DFT results

When Y8As4P3S in R-3m is calculated with r²SCAN, the unscreened Drude ħω_p is 3.03 eV, the lowest plasmon energy is 0.89 eV, the optical transparency window width ΔE above the plasmon is 0.39 eV, the solar absorptance at zero transmittance is 65 %, the light transmittance τv of a 10 nm layer is 41 % and the hyperbolic window width is 0.00 eV.
When intermetallic Pd4Cu3Al in I4/mmm is calculated with r²SCAN, the unscreened Drude ħω_p is 5.31 eV, the smallest eigenvalue of the unscreened plasma frequency tensor is 5.19 eV, the −Re(ε)/Im(ε) at a wavelength of 633 nm is 0.55, the solar absorptance at zero transmittance is 36 %, the light transmittance τv of a 10 nm layer is 29 % and the hyperbolic window width is 0.00 eV.
We ran r²SCAN on uranium niobium boride (UNbB4) in P6/mmm and found that its unscreened Drude ħω_p is 3.48 eV, its smallest eigenvalue of the unscreened plasma frequency tensor is 2.46 eV, its lowest plasmon energy is 21.05 eV, its −Re(ε)/Im(ε) at a wavelength of 633 nm is 0.01, its solar absorptance at zero transmittance is 40 % and its light transmittance τv of a 10 nm layer is 18 %.
When intermetallic Rh4PtZn2Ga in P4/mmm is calculated with r²SCAN, the unscreened Drude ħω_p is 4.34 eV, the smallest eigenvalue of the unscreened plasma frequency tensor is 4.20 eV, the −Re(ε)/Im(ε) at a wavelength of 633 nm is 0.23, the solar absorptance at zero transmittance is 36 %, the light transmittance τv of a 10 nm layer is 18 % and the hyperbolic window width is 0.00 eV.